Simulation summary

Crystal  Space group  Case  Method  Calculated energy band gap [eV]  measured
MgPb2S3  P-3m1  -  r2SCAN0+SOC  1.4  -
CdTe (cadmium telluride)  -  +1% biaxial strain in the (110) plane  DD-RSH-CAM  1.6  unstrained CdTe (F-43m): band gap = 1.5 eV (bulk)
SnGeS4  P21  -  rVV10  1.3  -
C3HfMoTi  P3m1  -  sX-LDA  0.0  -
BiErPd  F-43m  -  hybrid DFT (HSE06)  0.0  -
CCoPdY2  P4/mmm  -  DFT (PBEsol)  0.0  -
C2SiZr  P3m1  -  hybrid DFT (HSE06)  1.5  -
Al2Se2Te  I41md  at 8 GPa  DFT (LDA)  1.9  -